Computed values

## Cl2F3Li5 in P4/nmm, #129
r²SCAN results
ΔEf: -2.68 eV per atom